an α-In2Se3-type monolayer of AlInS3 (S-Al-S-In-S from the bottom), the polar form is the one with its fourfold metal below, uniform polarization reversal at fixed lattice by r2SCAN+rVV10 (remark: not checked against measurements) → forward switching barrier from the polar form 342.07 meV per 5-atom cell, energy barrier for back-switching from the reversed polarization 33.03 meV per 5-atom cell